DFT results

- Fe5Ni6Si (space group C2/m), neutral Ni vacancy defect (next to 6 Fe, 4 Ni and 2 Si), 24-atom host supercell: BEEF-vdW electronic density of states near the Fermi level (within about 0.4 eV) 0.814 states/eV per atom, spin polarisation near the Fermi level -42.91 %, net spin magnetization integrated over the cell 30.64 Bohr magnetons, maximum spin magnetic moment on a single atom 2.580 Bohr magnetons
- Fe2NiZnN (space group P4/mmm), neutral Ni-on-Zn antisite defect, 30-atom host supercell: PBEsol electronic density of states near the Fermi level (within about 0.4 eV) 0.828 states/eV per atom, spin polarisation near the Fermi level -29.88 %, net spin magnetization integrated over the cell 24.17 Bohr magnetons, maximum spin magnetic moment on a single atom 1.819 Bohr magnetons
- TaZn7 (space group Fm-3m): PBEsol electronic density of states near the Fermi level (within about 0.4 eV) 0.335 states/eV per atom
- SrAu3Ag2 (space group P6/mmm), neutral Au vacancy defect, 36-atom host supercell: PBEsol electronic density of states near the Fermi level (within about 0.4 eV) 0.361 states/eV per atom